{"formula": "gaseous Ag(PF3)⁻", "case": "singlet, anion of: (trifluorophosphine)silver", "xc": "ωB97X-D3(BJ)", "Ag-P internuclear distance [Å]": 2.927}